DFT results

1. Na2Mg2PSb (space group P4mm): GGA-PBEsol (remark: doubtful) orientationally averaged electronic relative permittivity εr,∞ 8.412, n_avg (long-wavelength limit, mean over directions) 2.900
2. BaHOAt (space group C2/m): r2SCAN+D3(BJ) orientationally averaged electronic relative permittivity εr,∞ 3.421, n_avg (long-wavelength limit, mean over directions) 1.850
3. K2PbSe2O8 (space group R-3m), under biaxial strain of -1.6% in the (11-20) plane: r²SCAN orientationally averaged electronic relative permittivity εr,∞ 3.110, n_avg (long-wavelength limit, mean over directions) 1.763
4. Sr2SeTe (space group R-3m): GGA-PBEsol orientationally averaged electronic relative permittivity εr,∞ 5.878, n_avg (long-wavelength limit, mean over directions) 2.424, birefringence (ne − no) -0.009